{"formula": "CaMg2Sc2O6", "sg": "Cmcm", "xc": "r²SCAN", "shear modulus [GPa]": 95, "E [GPa]": 238}
{"formula": "Nb2Co3Ga", "sg": "P63/mmc", "xc": "r²SCAN", "shear modulus [GPa]": 81, "E [GPa]": 213}
{"formula": "Cd3GaSbTe3", "sg": "R3m", "xc": "r²SCAN+rVV10", "shear modulus [GPa]": 16, "E [GPa]": 44}
{"formula": "Y3SbO7", "sg": "Cmcm", "xc": "r²SCAN", "shear modulus [GPa]": 96, "E [GPa]": 242}
{"formula": "Hg3Cd8WTe12", "sg": "P1", "xc": "r²SCAN+rVV10", "shear modulus [GPa]": 12, "E [GPa]": 32}
{"formula": "α-tantalum hemicarbide", "xc": "GGA-PBEsol", "shear modulus [GPa]": 146, "E [GPa]": 371}
{"formula": "K4P3", "sg": "Cmcm", "xc": "r²SCAN", "shear modulus [GPa]": 12, "E [GPa]": 31}
{"formula": "PbTi2O5", "sg": "Pmmn", "xc": "r²SCAN+rVV10", "shear modulus [GPa]": 38, "E [GPa]": 93}
{"formula": "TmWC2", "sg": "Pnma", "xc": "r²SCAN", "shear modulus [GPa]": 130, "E [GPa]": 326}
{"formula": "La2ReO5", "sg": "I4/m", "xc": "r²SCAN+rVV10", "shear modulus [GPa]": 61, "E [GPa]": 162}
{"formula": "cubic perovskite KBiO3", "sg": "Pm-3m", "xc": "r²SCAN+rVV10", "shear modulus [GPa]": 83, "E [GPa]": 200}
{"formula": "CeIrGeO", "sg": "P4/nmm", "xc": "r²SCAN", "shear modulus [GPa]": 60, "E [GPa]": 149}
{"formula": "Ca2Ga2S5", "sg": "P-3m1", "xc": "r²SCAN+rVV10", "shear modulus [GPa]": 23, "E [GPa]": 60}
{"formula": "Nb15CdB16", "sg": "Cmm2", "xc": "r²SCAN", "shear modulus [GPa]": 187, "E [GPa]": 453}
{"formula": "Hf2Zn3Al3", "sg": "Pmmm", "xc": "r²SCAN", "shear modulus [GPa]": 85, "E [GPa]": 204}
{"formula": "Sc2Fe", "sg": "I4/mmm", "xc": "r²SCAN", "shear modulus [GPa]": 44, "E [GPa]": 109}
{"formula": "In3GaSnSb2Te", "sg": "Cm", "xc": "r²SCAN+rVV10", "shear modulus [GPa]": 22, "E [GPa]": 56}
{"formula": "La2NiPtO6", "sg": "P21/c", "xc": "r²SCAN", "shear modulus [GPa]": 61, "E [GPa]": 162}
{"formula": "Mg5CdO6", "sg": "C2/m", "xc": "r²SCAN+rVV10", "shear modulus [GPa]": 111, "E [GPa]": 272}
{"formula": "Zr2SeS2", "sg": "C2/m", "xc": "r²SCAN+rVV10", "shear modulus [GPa]": 48, "E [GPa]": 121}
{"formula": "Zr4Pt2N", "sg": "Fd-3m", "xc": "r²SCAN", "shear modulus [GPa]": 78, "E [GPa]": 204}
{"formula": "ZnCo3Fe8O16", "sg": "P1", "xc": "r²SCAN", "shear modulus [GPa]": 68, "E [GPa]": 184}
{"formula": "K2MgTe2", "sg": "Ibam", "case": "non-spin-polarized", "xc": "r²SCAN", "shear modulus [GPa]": 7.7, "E [GPa]": 20.2}
{"formula": "CaPtIn5", "sg": "P4/mmm", "xc": "r²SCAN", "shear modulus [GPa]": 26, "E [GPa]": 68}